Compound, Case, Method, Remark, Energy change per molecule on reaction of the gas with the uncoated surface (negative if energy is released) [eV]
bare Al(111), "ordered monolayer of the thiol C7H8S (R-SH → RS* + ½ H2, R = benzyl), 4.15 molecules per nm², 2 per cell", BEEF-vdW on rev-vdW-DF2 geometries, not checked against measurements; a thicker slab binds a little more weakly, -1.31